## Nb2MoN3 (I4/mmm, No. 139)
LAK results
electronic density of states near the Fermi level (within about 0.2 eV): 0.521 states/eV per atom

## V3GeSi5 (I4mm)
DFT (r2SCAN) results
electronic density of states near the Fermi level (within about 0.2 eV): 0.386 states/eV per atom

## Ni7Mg (Fm-3m, No. 225), +0.5% isotropic strain within the (001) plane
WC results
electronic density of states near the Fermi level (within about 0.2 eV): 1.236 states/eV per atom
spin polarization ratio near the Fermi energy: -65.38 %
highest spin moment of any atom: 0.513 Bohr magnetons

## BaCu2Bi4 (Cmmm, No. 65), +1.6% isotropic strain within the (010) plane
rev-vdW-DF2 results
electronic density of states near the Fermi level (within about 0.2 eV): 0.543 states/eV per atom
elastic strain energy: 3.377 meV/atom
average of the two in-plane principal stresses (tension taken as positive): 1.189 GPa

## MgAu2Ga (P63/mmc, No. 194), +1% isotropic strain within the (11-20) plane
DFT (r2SCAN) results
electronic density of states near the Fermi level (within about 0.2 eV): 0.206 states/eV per atom
elastic strain energy: 1.493 meV/atom
average of the two in-plane principal stresses (tension taken as positive): 1.411 GPa

## Nb3W2Mo3 (Immm), +2% biaxial strain in the (001) plane, other dimensions held
hybrid DFT (HSE06) results
electronic density of states near the Fermi level (within about 0.2 eV): 0.407 states/eV per atom
elastic strain energy: 22.56 meV/atom
average of the two in-plane principal stresses (tension taken as positive): 10.59 GPa

## Al (P6/mmm, No. 191)
HSE03 results
electronic density of states near the Fermi level (within about 0.2 eV): 0.452 states/eV per atom

## MnB (Cmcm), +1.6% biaxial strain in the (010) plane
vdW-DF2 results
electronic density of states near the Fermi level (within about 0.2 eV): 0.711 states/eV per atom
average vF: 2.410 10⁵ m/s
spin polarization ratio near the Fermi energy: 23.12 %
highest spin moment of any atom: 1.622 Bohr magnetons

## UPt2 (Cmcm, No. 63)
PBEsol+SOC results
remark: doubtful
electronic density of states near the Fermi level (within about 0.2 eV): 1.882 states/eV per atom
highest spin moment of any atom: 0.718 Bohr magnetons
largest single-atom μ_orb (magnitude): 1.167 Bohr magnetons

## TaZn7 (Fm-3m), +1.5% uniaxial strain along [111]
optB88-vdW results
electronic density of states near the Fermi level (within about 0.2 eV): 0.301 states/eV per atom

## PdNiSi (P4/nmm, No. 129), using the PdNiGe cell parameters
r2SCAN+rVV10 results
electronic density of states near the Fermi level (within about 0.2 eV): 0.149 states/eV per atom

## Y4BiSb3 (Cmmm, No. 65), P = 4 GPa
LAK results
electronic density of states near the Fermi level (within about 0.2 eV): 0.120 states/eV per atom